First-principles data

Ir3Ta on amorphous HfO2; r²SCAN (remark: a learned potential made the glass); vacuum work function of the electrode cleaved from the insulator: 4.59 eV; work of adhesion Wad for rigid separation: 2.48 J m⁻²